DFT results

* HfS8SnTi2 in P3m1, point defect V(S)⁰ (site 6 of 8), 36 atoms/cell: DFT-LDA (remark: doubtful: the moment doesn't fit the electron count, so bands are partly filled on this k-mesh) calculated energy gap between occupied and unoccupied states 0.000 eV
* Al2BiLaO6 in Imm2, point defect P(O) (site 2 of 3), doped with 4.17% phosphorus: r2SCAN meta-GGA (remark: doubtful) calculated energy gap between occupied and unoccupied states 0.364 eV
* AsIn4Sb3 in I-42m, point defect In(As)⁰, 32 atoms/cell: HSE06 hybrid DFT calculated energy gap between occupied and unoccupied states 0.000 eV
* hexagonal zinc telluride in P63mc, point defect Fe(Zn), doped with 12.5% iron: BLYP calculated energy gap between occupied and unoccupied states 0.000 eV
* Se5Sn4Sr in C2/m, point defect As(Se) (site 2 of 3), 1 in every 15 substituted: DFT (PBEsol) calculated energy gap between occupied and unoccupied states 0.000 eV
* Cd2HgSe3 in I-4m2, point defect Cl(Se) (next to 4 Cd), 1 in every 15 substituted: DFT (PBEsol) calculated energy gap between occupied and unoccupied states 0.000 eV
* CdSn3O4 in P21/m: DFT-LDA calculated energy gap between occupied and unoccupied states 0.056 eV
* Ge5Si2Sn5 in P3m1: PBEsol+D3(BJ) calculated energy gap between occupied and unoccupied states 0.000 eV
* Bi8Te3 in C2/m, point defect In(Bi) (site 4 of 4), 1 in every 24 substituted: HSE06 hybrid DFT calculated energy gap between occupied and unoccupied states 0.000 eV
* Rb2N3I in P4/mbm, Ge substituting for N (5-fold site), 1 in 12: r2SCAN meta-GGA calculated energy gap between occupied and unoccupied states 0.375 eV
* SrTa4O11 in P6322, Hf substituting for Ta (site 2 of 2), 1 in 8: sX-LDA calculated energy gap between occupied and unoccupied states 2.225 eV, net magnetic moment of the simulation cell (spin only) 1 μ_B, largest local magnetic moment (spin contribution) 0.516 μ_B
* Ta2VO6 in P42/mnm, Mg substituting for Ta, 1 in 8: HSE06 hybrid DFT (remark: not the ground state) calculated energy gap between occupied and unoccupied states 0.324 eV, net magnetic moment of the simulation cell (spin only) 9 μ_B, largest local magnetic moment (spin contribution) 2.438 μ_B
* GeSb2Te4 (GST-124) in Pbam, point defect Sb(Ge)⁰, 28 atoms/cell: r2SCAN+rVV10 calculated energy gap between occupied and unoccupied states 0.000 eV
* monoclinic indium digermanate, point defect Ag(In), 1 in every 6 substituted: evGW0@r2SCAN calculated energy gap between occupied and unoccupied states 2.171 eV
* open-framework Si (Si24) in Cmcm, Ag substituting for Si (site 1 of 3), 2.78% Ag: HSE06 hybrid DFT (remark: doubtful: a hybrid seldom loses a moment, so this one has probably kept a false state from its start) calculated energy gap between occupied and unoccupied states 0.000 eV, net magnetic moment of the simulation cell (spin only) 0.000 μ_B, largest local magnetic moment (spin contribution) 0.001 μ_B
* Hg2Se3TeZn2 in R3m, point defect Sb(Te), 1 in every 4 substituted: HSE06 hybrid DFT calculated energy gap between occupied and unoccupied states 0.000 eV
* Ga5AlP5As in P1, neutral P-on-Ga antisite (site 4 of 5), 24-atom cell: optB88-vdW calculated energy gap between occupied and unoccupied states 0.000 eV
* CdCl6SbTl in P312, point defect V(Cl)⁰, 27 atoms/cell: TASK calculated energy gap between occupied and unoccupied states 1.955 eV
* HfS4Se2Zr2 in P3m1, point defect La(Hf), 1 in every 4 substituted: HSE06+D3(BJ) calculated energy gap between occupied and unoccupied states 0.000 eV
* Pb4SSe3 in Imm2, point defect Sb(Pb) (site 2 of 3), 1 in every 16 substituted: DFT-LDA calculated energy gap between occupied and unoccupied states 0.000 eV
* zinc-blende mercury(II) selenide, scandium-for-mercury substitution, substituted fraction x = 1/16: HSE06 hybrid DFT calculated energy gap between occupied and unoccupied states 0.000 eV
* As2Ba3P in P-62m, point defect V(Ba)⁰ (site 1 of 2), 36 atoms/cell: HSE06 hybrid DFT calculated energy gap between occupied and unoccupied states 0.366 eV, net magnetic moment of the simulation cell (spin only) 2 μ_B, largest local magnetic moment (spin contribution) 0.191 μ_B
* AgBHg2Se4 in I-4, point defect Ga(Hg) (site 1 of 2), 1 in every 8 substituted: r2SCAN meta-GGA calculated energy gap between occupied and unoccupied states 0.000 eV
* CsGa12H12K11 in P1, well-separated dopants: HSE06 hybrid DFT (remark: doubtful) calculated energy gap between occupied and unoccupied states 0.074 eV